Within r2SCAN meta-GGA, W-segregated Ru(0001)/TiN(001) coincidence interface (substituting on the most compressed Ru site, one solute atom per 1.01 nm², matched at 16:11 surface cells, rotated by 4.3°, TiN strained by 3.1% and -0.2%) (remark: not checked against measurements; an idealized interface, with no sites tried inside the TiN) is found to have a solute segregation energy, referenced to a substitutional site in bulk Ru (negative values favour segregation) of -0.08 eV.
Within r2SCAN meta-GGA, hcp-Ru STGB (112̄1)[11̄00] with Si solute (substituting for Ru 3.2 Å from the boundary plane, one solute atom per 0.84 nm²) (remark: this method missed its lab check) is found to have a solute segregation energy, referenced to a substitutional site in bulk Ru (negative values favour segregation) of -0.10 eV.